{"compound": "HgZn2Se3", "space_group": "Cc", "method": "PBEsol", "mean atomic volume [Å3/atom]": 24.3}